DFT results

Task: estimate the HISS result for a freestanding sheet of CaSn2S5 (Pmmn) (2L).
Answer: me* 0.29 mₑ

Task: estimate the r²SCAN+rVV10 result for Fe_Si in orthorhombic SiS2 (Ibam) (1/16 substitution).
Answer: total spin moment per cell 4 μB and largest on-site spin moment 3.164 μB

Q: What does HSE06 give for tetragonal perovskite CsSrCl3?
A: The calculated largest energy gap near the Fermi level is 6.475 eV and the calculated energy gap between occupied and unoccupied states is 6.475 eV.

Task: estimate the BLYP result for the AlBN2 (0 1 0) surface (Pc) (16.9-Å-thick slab).
Answer: valence band maximum below the vacuum level 4.8 eV

Q: What does LDA give for Au_Li in Li3BaNb4O12 (Im-3) (1/6 substitution)?
A: The density of states within about 0.4 eV of the Fermi energy is 0.144 states/eV per atom.

Q: What does HSE06 give for V_Si^{0} (site 5 of 5) in TiCo2NiSi5 (P3m1) (pure-element reservoirs, 36-atom supercell) (remark: doubtful: it includes the strain energy of another functional's geometry)?
A: The E_f is 2.9 eV.

Task: estimate the N12 result for Pb substituting for Si in PtGaSi (F-43m) (1 in 8).
Answer: density of states within about 0.4 eV of the Fermi energy 0.306 states/eV per atom

Q: What does HSE06 give for the (11-20) surface of ScInSe2 (R-3m) (7.7 Å film)?
A: The valence band maximum below the vacuum level is 4.9 eV.

Q: What does HSE06 give for a (010) film of Pb3Sn2Se5 (about 9 Å thick ({100} on the underlying cubic axes), with Ge for the outermost Sn)?
A: The electron affinity (EA) is 3.8 eV.

Task: estimate the GW (G0W0@r²SCAN) result for Li2AlGaSe4 (C2).
Answer: calculated VBM–CBM gap 4.3 eV

Task: estimate the PBEsol result for Sc_Mg in MgO2 (Pa-3) (1/16 substitution).
Answer: total spin moment per cell 1 μB and largest on-site spin moment 0.119 μB

Task: estimate the r2SCAN result for the TaAlB (1 0 0) surface (Cmcm) (9.9-Å-thick slab).
Answer: workfunction 4.5 eV

Task: estimate the PBEsol result for keatite (SiO2) (P43212).
Answer: calculated largest energy gap near the Fermi level 5.627 eV and calculated energy gap between occupied and unoccupied states 5.627 eV
Measurements on SiO2 (amorphous, fused silica) find a band gap of 9.0 eV (298 K).

Task: estimate the r2SCAN result for the Zr2PdAl2 (1 0 0) surface (P4/mbm) (16.2-Å-thick slab).
Answer: mean nearest-neighbour distance 2.625 Å, slab thickness d between the centres of the outermost atoms 15.07 Å and shortest interatomic distance 2.458 Å

Task: estimate the rVV10 result for Pb_Al in InAlTe3 (R3m) (1/7 substitution) (remark: doubtful: the result may have an error that comes from the set-up or the analysis).
Answer: density of states within about 0.4 eV of the Fermi energy 0.338 states/eV per atom

Task: estimate the optPBE-vdW result for SnSCNF (Pnma).
Answer: formation energy -0.7 eV atom⁻¹

Task: estimate the r2SCAN result for Se substituting for Te (6-fold site) in BaAgBiTe3 (P21/m) (8.33% Se).
Answer: calculated largest energy gap near the Fermi level 1.099 eV and calculated energy gap between occupied and unoccupied states 1.099 eV

Task: estimate the rVV10 result for a freestanding sheet of FeC6Sn2N6 (P-3) (1-layer-thick film).
Answer: cleavage energy Ecl 0.5 J m-2

Q: What does PBEsol give for ZnGeCS (P3m1) (remark: doubtful)?
A: The mean high-frequency relative permittivity is 8.369 and the static refractive index n(0) averaged over directions is 2.893.

Task: estimate the r²SCAN+D3(BJ)-ATM result for the ZrTiAg (1 1 0) surface (P4/nmm) (9.8-Å-thick slab).
Answer: surface energy σ 2.0 J m-2

Q: What does r²SCAN+rVV10 give for La2CoAlO6 (R-3)?
A: The volume per atom is 11 Å3/atom.

Task: estimate the SevenNet-0 (machine-learned potential) result for V_Ru^{0} (next to 4 Al and 4 Nb) in TiNb2Ru6Al3 (I4/mmm) (pure-element reservoirs, 24-atom supercell).
Answer: E_f 1.4 eV

Task: estimate the SCAN result for In6PAs5 (Cm) (remark: doubtful: it includes the strain energy of another functional's geometry).
Answer: formation energy -0.3 eV atom⁻¹

Task: estimate the PET-MAD-S 1.6 (machine-learned potential) result for V_Pt^{0} (site 3 of 4) in Zr2NbPt9 (P4/mmm) (pure-element reservoirs, 24-atom supercell).
Answer: E_f 2.2 eV